Computed values

BeCdGeOS₃ (P1) by DFT (PBEsol) → formation enthalpy -0.91 eV/atom
F₆HfMg (Fm3̄m) by PET-MAD-S 1.6+D3(BJ) (machine-learned potential) → formation enthalpy -4.01 eV/atom